Calculations on monoclinic La3Ag4In7 (C2/m, #12) with DFT-r2SCAN yield a nearest neighbours (Ag–In) of 2.74 Å, a nearest neighbours (La–In) of 3.37 Å and a nearest neighbours (La–Ag) of 3.38 Å.